Compound, System, Theory, Remark, Specific surface energy [J m⁻²]
(110) surface of α-PbO2-type (Pbcn) GeO2, "bare, lowest termination found", r2SCAN+rVV10, not checked against measurements, 1.71